At the transition-state theory on RPBE//r2SCAN+rVV10 level, the etch step (*O)3SiF + H2O(g) → (*O)2SiF(OH) + *OH (H2O breaking the Si-O back bond) on a-SiO₂ with a free-OH surface coverage of 1.4 groups/nm² (at the Si that starts bonded to F at 1.58, O at 1.63, O at 1.63 and O at 1.65 Å, whose 1.65 Å bond breaks, 1.45 nm² cell) (remark: r2SCAN+rVV10 missed its lab check on barriers; a higher saddle may lie on the way; one patch of a glass that a learned potential made; one site of one small amorphous model; the barrier may be largely the molecule's release from another site; the surface is metastable, as it has a lower form) shows a log₁₀[r(1 Torr, 250 °C)/s⁻¹] for reaction from the gas phase (r per free site) of -11.0, a log₁₀[r(1 Torr, 600 °C)/s⁻¹] for reaction from the gas phase (r per free site) of -5.9, a log10(k/s⁻¹) for barrier crossing from the adsorbed state at 25 °C of -12.8 and a log10(k/s⁻¹) for barrier crossing from the adsorbed state at 250 °C of -1.9.